First-principles data

Calculations on gaseous SnCl(NH2)3 (name: triamidochlorotin) with ωB97M-V//ωB97X-D3(BJ) (remark: not checked against measurements) yield a VIE of 9.99 eV, an adiabatic ionization energy of 8.87 eV, an AEA of 0.81 eV and an anion VDE of 2.39 eV.
With transition-state theory on r²SCAN+rVV10, we obtain for the reaction [C4H7O]* + Mo(NtBu)2(NMe2)2 → NMe2* + [C4H7O]Mo(NtBu)2(NMe2)* (Mo(NtBu)2(NMe2)2 = bis(tert-butylimido)bis(dimethylamido)molybdenum) at a full inhibitor layer of butanal (bound by butanal → C4H7O* + ½ H2; 5.6 per nm²), less one molecule per cell, on clean TiN(100) surface (supercell area 1.78 nm², p_gas = 10 Pa) (remark: not checked against measurements; an unconfirmed saddle; with estimated vibrations) an Arrhenius Ea of the reaction from the adsorbed state at 250 °C of 2.01 eV, a log₁₀ of the Arrhenius prefactor for the surface reaction starting from the adsorbed state, in s⁻¹, at 250 °C of 8.6, a log10 of the rate constant from the adsorbed state in s⁻¹ at 250 °C of -10.8 and a base-10 logarithm of the reactive sticking coefficient, 250 °C of -23.6.
With r²SCAN, we obtain for an O atom (bonded to 2 Ga and 1 Zn; 2.91 Å from the defect) (the higher in shift of 2 such) at an O vacancy (charge 0; the missing O was bonded to 3 Ga; nearest metals Ga at 1.6 Å, Ga at 1.7 Å, Ga at 2.4 Å, Ga at 2.8 Å and Zn at 3.1 Å) in amorphous Ga-Zn-O with Ga:Zn = 2:1 (remark: not checked against measurements; a learned potential made the glass; includes a lasting rearrangement of the glass; with the core hole its sign may differ) an O 1s binding energy shift in the initial-state approximation, relative to the O mean in the pristine film of 0.22 eV and an initial-state ΔBE(O 1s) vs. the same atom without the defect of -0.09 eV.
With r²SCAN on HSE06 geometries, we obtain for hafnium at an interstitial site in diamond cubic silicon (charge +2, spin 1, about C3v symmetry, nucleus: Si with 4 Si at 2.35 to 2.36 Å, 4.53 Å from the atom with the most spin, mean of 6 alike) (remark: the ground state is unsure) a net unpaired spin inside the atomic Voronoi polyhedron of 0.009 electrons.